Calculated properties

monoclinic In1 Na3 S4 Si1 (P21, #4)
functional: r2SCAN meta-GGA
formation energy: -1.06 eV/atom

triclinic I2 Ni1 Se6 (P-1, #2)
functional: r2SCAN+rVV10
magnetic moment: 0.00 μB/atom